DFT results

Compound	Symmetry	Method	Density of states within about 0.2 eV of the Fermi level [states/eV per atom]
La2Ir4GaPb3	P-4m2, #115	r2SCAN+SOC	0.566